Calculated properties

amorphous In-Ga mixed oxide with a molar In-to-Ga ratio of 2:1, Ga atom (bonded to 6 O; to 5 O without the defect; 2.58 Å from the defect) at an O vacancy holding two H (charge +2; as one H on metal and a hydroxyl; the missing O was bonded to 2 In and 1 Ga; nearest metals Ga at 1.9 Å, In at 2.2 Å, In at 2.2 Å, In at 3.4 Å and In at 3.7 Å); DFT (r2SCAN) (remark: not checked against measurements; a learned potential made the glass; without the cell's charged background, about 0.2 eV higher per unit of positive charge; with the core hole its sign may differ); initial-state contribution to the Ga 1s binding energy shift from the average over Ga atoms in the defect-free film: 0.25 eV; initial-state contribution to the Ga 1s binding energy shift, referenced to the same atom with no defect present: 0.38 eV
Ni/Si-terminated NiSi(010) with one Si atom 1.6 Å below the surface replaced by Rh, crystal axes b, a, c in order of increasing length; r²SCAN+rVV10 on rescaled rev-vdW-DF2 geometries (remark: the same calculation in rev-vdW-DF2 missed its lab check on pure metals; a host atom moved far off its site); reaction energy ΔE for host + Rh(s) → Rh-substituted host + Si(s): 0.63 eV; segregation energy relative to the equivalent site 5.0 Å below the surface (negative if this site is favored): -1.39 eV
calcia (CaO) (Fm3̄m), sheared along [110] on (001), cell otherwise free to relax; RPBE (remark: the same calculation in r2SCAN missed its lab check); theoretical shear strength at the first true-stress peak: 12.1 GPa
Ni(tmeda)Cl₂ + NH₂ → Ni(CH₃N(CH₃)CH₂CHN(CH₃)CH₃)Cl₂ + NH₃ in the gas phase, tmeda: tetramethylethylenediamine; PW6B95-D3(BJ)//ωB97X-D3(BJ) (remark: the same calculation in ωB97M-V missed its lab check on activation energies; spin-contaminated); ΔH‡ (298 K, doublet path, vs. separated reactants): 74.5 kJ mol⁻¹
amorphous In-Zn mixed oxide with a molar In-to-Zn ratio of 1:2, O atom (neighbours Zn at 1.91 Å (which has 4 O), Zn at 1.98 Å (5 O), In at 2.06 Å (3 O); 1.89 Å from the defect) at an O vacancy with one H 4.2 Å away (charge -1; as H on metal; the missing O was bonded to 2 In and 2 Zn; the metals nearest to the vacant site are In at 1.6 Å, Zn at 2.0 Å, Zn at 2.5 Å, In at 3.1 Å and Zn at 3.3 Å); DFT (r2SCAN) (remark: such values missed their lab check; a learned potential made the glass; it may ionize in a larger cell; metals trap two of the electrons, and in HSE06 such forms are almost never as stable as charge +1); ¹⁷O quadrupolar coupling constant C_Q: 4.77 MHz; asymmetry parameter of the nuclear quadrupole interaction: 0.48
AlP (space group F-43m) doped with 7.6×10²⁰ cm⁻³ S occupying 3.12% of the P sublattice, neutral dopants in a periodic supercell, undoped r2SCAN lattice parameters, without SOC; DFT (r2SCAN) (remark: not checked against measurements); rigid-band Fermi level above the CBM of the pristine host at the same electron density: 0.352 eV; N(EF) of the undoped host with rigid bands filled to the same electron concentration: 3.8e+21 per eV per cm³
a-In–Ga–Zn–O with cation ratio In:Ga:Zn = 1:2:1, O atom (bonded to 1 In, 1 Ga and 1 Zn; 3.84 Å from the defect) at interstitial H (charge +1; as a hydroxyl; nearest metals Ga at 2.4 Å, Ga at 2.5 Å, In at 2.6 Å, Ga at 2.7 Å and In at 3.0 Å); HSE06 on r²SCAN geometries (remark: such values missed their lab check; a learned potential made the glass); ¹⁷O quadrupolar coupling constant C_Q: 3.15 MHz
the reaction NiCl* → Ni* + Cl* on Al-terminated NiAl(100); rev-vdW-DF2; nickel-chlorine distance in the activated complex (bond being broken): 2.93 angstrom; transition-state imaginary-mode wavenumber with immobile slab atoms, sign dropped: 95 cm^-1; net Bader charge on the adsorbate in the activated complex: -2.32 e; ZPE correction to the forward barrier: -0.01 eV
gas-phase reaction of MoOCl₃ with (CH₃)₃CNH₂ giving MoO((CH₃)₃CNH)Cl₂ and HCl; ωB97X-D3(BJ); molar activation entropy from infinitely separated reactants along the doublet reaction path at 1 bar and 298 K: -193.9 J/(mol K); ΔZPE‡ (doublet, relative to separated reactants): -8.0 kJ mol⁻¹
near-interface oxygen vacancy in the a-Al₂O₃/ZnO(112̄0) stack, interface 2, 5.3 Å into a-Al₂O₃, site CN = 3 (Al), εF at VBM of ZnO, μ set by the O₂ molecule; DFT (r2SCAN) (remark: one site in one model; a nearby site is lower; a lower state of another sort isn't counted; not converged with the cell's size; a lower structure may be missing; not checked against measurements); ΔEf, charge state +2: 1.19 eV
a-In–Ga–Zn–O with cation ratio In:Ga:Zn = 1:3:2, O atom (neighbours Ga at 1.84 Å (which has 4 O), Ga at 1.87 Å (4 O), In at 2.15 Å (5 O)), melt-quench model no. 6, without defects, 1 eV smearing, energy calibration from the experimental ZnO peak position; LAK with a full core hole on r²SCAN geometries (remark: such values missed their lab check; a learned potential made the glass); X-ray absorption onset E_onset at the O K edge (0.25 Mb criterion): 532.76 eV; centroid energy of the O K-edge absorption spectrum between 528 and 548 eV: 538.57 eV; O K-edge XANES peak energy (peak 1 of 2): 534.3 eV; O K-edge XAS peak position (peak 2 of 2): 536.7 eV
trinickel silicide (Ni₃Si) (Pm3̄m), AuCu₃-type structure, shear strain on (111) in [112̄], with all other stresses allowed to relax; DFT (r2SCAN); min. phonon freq. (3.5% shear strain, small-supercell q-points, excl. Γ acoustic modes, imaginary if < 0): 1.49 THz
hydroxylated wurtzite ZnO(10-10), with 3.0 terminal OH, 3.0 bridging OH and 3.0 H2O per nm², C atom (in C5H7O2; bonded to 3 H and C; one of 2 alike) of reacted acetylacetone (enol) (split into C5H7O2 (on Zn) and H (on O)), coverage 0.75 per nm²; r²SCAN on r²SCAN+rVV10 geometries (remark: other products may be lower); initial-state Bader charge of C (no core hole): 0.01 e; Bader charge of C with the core hole (hole charge included): -1.15 e; Bader electron gain ΔN of the adsorbate in response to core ionization (overestimates the transferred charge): 0.11; max–min spread in initial-state C 1s chemical shifts among like atoms: 0.12 eV
hydroxylated (0001) slab of hexagonal La₂O₃ (OH coverage: 10.0 nm⁻²), surface O atom (bonded to 3 La, and to Al of the adsorbate; 0.3 Å below the adsorbate-free surface's top heavy atom) beside the adsorbed product of the step O-H* + AlMe3 → O-AlMe2* + CH4, coverage = 0.83/nm2; r²SCAN+rVV10 (remark: one of several forms of this termination; the surface is metastable, as it has a lower form; the product may have lower forms); minimum O–La bond length: 2.43 angstrom; longest O–La bond: 2.96 angstrom; substrate–adsorbate bond distance d(O–Al): 1.76 angstrom
c-elemental silicon, chlorine in an interstitial position complexed with a substitutional selenium atom (Clᵢ–Se_{Si}), charge 0, spin 1/2, about Cs symmetry, nucleus: Si with 3 Si at 2.34 to 2.35 Å and 1 Se at 2.41 Å, 4.15 Å from the atom with the most spin; PBEsol on HSE06 geometries (remark: probably depends on the cell's size; sensitive to the k-mesh; the isotropic part lacks core polarization); isotropic ²⁹Si hyperfine parameter A_iso: -6.92 MHz; A_dip(²⁹Si) (A∥ = A_iso + 2A_dip): -4.29 MHz
As_Ga near the pseudomorphic In₀.₅Ga₀.₅As/InP(001) heterointerface, interface 1, 8.1 Å into In₀.₅Ga₀.₅As, 4×As coordination; hybrid DFT (HSE06) (remark: one site in one model; this method missed its lab check); defect effective U parameter centered on charge state +1: 0.28 eV
surface reaction MoP(PF₃)₄(ads) → MoP(PF₃)₃(ads) + PF₃(ads) on Mo/N-terminated β-Mo₂N(001); RPBE//rev-vdW-DF2 (remark: a pose with a barely broken bond is lower; the barrier may be too low, as DFT didn't follow the whole path; an earlier saddle may be higher); reaction barrier measured from the adsorbed reactant: 0.20 eV
NiSi2 (Fm-3m), dissolved Ir, rich limits set by the pure elements or spontaneous vacancies, ignoring other compounds; optB86b-vdW on r²SCAN geometries (remark: the same calculation in r2SCAN missed its lab check; may not be converged with the cell's size; this route is in doubt); Ni-rich equilibrium activation enthalpy of diffusion via V_Si, with its most stable site as the zero of energy: 1.47 eV; Q (V_Si mechanism, equilibrium, Si-rich, from the most stable site): 3.00 eV
4H-SiC (P63mc), Be on Si's site next to Cl on C's site, 4H polytype, charge -1, on the Si site with 4 C at 1.88 to 1.89 Å and the C site with 4 Si at 1.88 to 1.90 Å, atom: Cl with 3 Si at 2.20 to 2.64 Å and 1 Be at 2.22 Å, part of the defect; DFT (r2SCAN); ground-state partial charge on chlorine from Bader analysis: -0.91 e
interstitially incorporated H close to where the SiO₂ film meets the 4H-SiC(112̄0) substrate, 1.8 Å from interface 1 in a-SiO₂, bonded to 1 O for q = +1 and to 1 O for q = -1; DFT (r2SCAN) (remark: one site in one model; its rebonding leaves an atom further out short of a bond; the defect moves or rebonds away from this site; the H stays a proton, with its electrons on the stack's own atoms; its depth differs with its charge; the same calculation in HSE06 missed its lab check); trap energy ET − EV for the +1/-1 transition, with EV of 4H-SiC: 1.39 eV
monoclinic HfO2 (P21/c), N on O's site next to Sr on Hf's site, charge +2, spin 1/2, on the O site with 3 Hf at a mean 2.08 Å, about C1 symmetry, nucleus: N with 2 O at 1.34 to 1.38 Å, 3 Hf at 2.44 to 2.91 Å and 1 Sr at 2.99 Å, part of the defect and with the most spin; hybrid DFT (HSE06); ¹⁴N principal hyperfine coupling constant (smallest in magnitude): 0.75 MHz; nitrogen-14 hyperfine interaction tensor eigenvalue with the middle absolute value: 2.68 MHz; largest-magnitude principal component of the nitrogen-14 hyperfine interaction: 131 MHz; core-polarization contribution to the ¹⁴N isotropic hyperfine coupling constant: -42.5 MHz
CH2 adsorbed on Rh(111) precovered with 2.5 Me-amd per nm², 1.57 nm² cell, Me-amd: N,N'-dimethylacetamidinate; rev-vdW-DF2; q_Bader(ads): -0.31 e; adsorption-induced work function change: -0.03 eV; highest harmonic wavenumber of the adsorbate: 2935 cm^-1
a-In–Ga–Zn–O with cation ratio In:Ga:Zn = 5:1:3, In atom (bonded to 5 O and 1 H; to 5 O without the defect; 2.34 Å from the defect) at an O vacancy with one H 2.4 Å away (charge -1; as H on metal; the missing O was bonded to 2 In, 1 Ga and 1 Zn; the metals nearest to the vacant site are In at 1.5 Å, In at 1.8 Å, Zn at 2.6 Å, Ga at 2.9 Å and Zn at 3.7 Å); DFT (r2SCAN) (remark: such values missed their lab check, which had only other elements; a learned potential made the glass; it may ionize in a larger cell; metals trap two of the electrons, and in HSE06 such forms are almost never as stable as charge +1; the sign means little, as η is near 1); QCC C_Q for In-115: 128 MHz; asymmetry parameter of the nuclear quadrupole interaction: 0.93
bare AlN(101̄0) surface, ordered monolayer of the alcohol C4H10O (R-OH → RO* + H*, R = butyl, H* on a surface anion); BEEF-vdW on rev-vdW-DF2 geometries (remark: this kind of calculation missed its lab check); optimal packing density among 2.59, 3.24 and 4.32 (lowest energy per molecule): 3.24 molecules/nm²
amorphous In-Zn oxide (In:Zn = 1:3), Zn atom (bonded to 4 O; to 5 O without the defect; 3.76 Å from the defect) at interstitial H (charge -1; as H on metal; nearest metals Zn at 1.6 Å, Zn at 1.7 Å, Zn at 2.0 Å, Zn at 2.6 Å and Zn at 3.4 Å); LAK on r²SCAN geometries (remark: such values missed their lab check; a learned potential made the glass; usually not the lowest form at this charge); zinc-67 quadrupolar coupling C_Q: -19.2 MHz
palladium at the [11̄0] tilt Σ11 (332) symmetric coincidence-site-lattice grain boundary in FCC Cu, one solute per 1.20 nm² of GB, occupying the most loosely packed Cu site; DFT (r2SCAN) (remark: this method missed its lab check); dopant or impurity segregation energy, bulk Cu substitutional site as zero (negative if trapped): -0.26 eV
Ge(100)-(2×1), with one SH and one H on each dimer, and every SH on the same side of the row, F atom (in F5W; bonded to W; F-W 1.89 Å) of the adsorbed product of the step S-H* + WF6 → S-WF5* + HF, coverage 0.78 per nm²; r²SCAN+rVV10 (remark: the product may have lower forms); height h above the top non-H atom of the adsorbate-free slab: 1.2 angstrom
a-InGaZnO₄ with 6.9 OH/nm², reaction O-SiH2Cl* + H2O → O-SiH2(OH)* + HCl (co-reactant's ligand exchange; following O-H* + SiH2Cl2 → O-SiH2Cl* + HCl; the grafted Si is bonded to one O of the surface), slab model with a 1.16 nm² lateral cell; r²SCAN+rVV10 (remark: one patch of a glass that a learned potential made; other bonds change too); Si-O bond length of the newly formed bond in the product: 1.67 angstrom; H-O bond length of the newly formed bond in the product: 0.98 angstrom
hydrolysis of the Si–N bond in the silicon nitride cluster model SiF₃-NHSi(NH₂)₃ by water in aqueous solution, associative route in pure H₂O, 3 explicit waters in addition to the reactants; B3LYP-D4/C-PCM (remark: this method missed its lab check; ωB97M-V's Si-N barriers are far below those from measured etch rates); G(top) − G(bottom) at 25 °C for the two points that set the ωB97M-V barrier: 48.8 kJ mol⁻¹
amorphous In-Ga mixed oxide with a molar In-to-Ga ratio of 1:5, O atom (of those within 4 Å) whose 1s level changes most at an O vacancy (charge 0); r²SCAN with a full core hole (remark: such values missed their lab check; a learned potential made the glass; some sites include a lasting rearrangement of the glass); 1σ(ΔE_centroid) for O K-edge absorption over 32 sites: 0.26 eV; shift of the O K-edge absorption centroid relative to the same atom without the defect, mean over the 4 sites bonded to 2 Ga: -0.10 eV; shift of the O K-edge absorption centroid relative to the same atom without the defect, mean over the 15 sites bonded to 3 Ga: -0.01 eV; O K-edge absorption centroid shift relative to the same atom without the defect, averaged over the 11 sites coordinated by 1 In and 2 Ga: -0.02 eV
CH₃CH₂CH₃ adsorbed on the Pt (111) facet; rev-vdW-DF2; adsorption-induced change in zero-point energy: -0.03 eV; q_Bader(ads): 0.04 e; ΔΦ (after minus before adsorption) at one adsorbate per 1.29 nm²: -0.36 eV; highest harmonic wavenumber of the adsorbate: 3000 cm^-1
a-In–Ga–Zn–O with cation ratio In:Ga:Zn = 1:4:1, O atom (bonded to 1 In, 2 Ga and 1 Zn at 1.92 to 2.44 Å), quenched, defect-free, sample ID 7; HSE06 on r²SCAN geometries (remark: such values missed their lab check; a learned potential made the glass; the sign means little, as η is near 1); ¹⁷O quadrupolar coupling constant C_Q: -2.89 MHz